r²SCAN on r²SCAN+rVV10 geometries run on O-precovered Ru(0001) (0.25 ML, hcp sites, 2×2), surface Ru atom (bonded to O and 9 Ru, and to Cl of the adsorbate; 1.1 Å below the adsorbate-free surface's top heavy atom; one of 4 alike) beside reacted GeCl4 (split into Cl2Ge (on O and Ru) and 2 × Cl (on Ru)), θ = 0.99 nm⁻² (remark: other products may be lower) finished: Bader charge of Ru (ground state) = 0.34 e, Bader charge of Ru (with the core hole, counting its charge) = 0.02 e, range of the initial-state Ru 3d5/2 shifts over the like atoms (highest less lowest) = 0.10 eV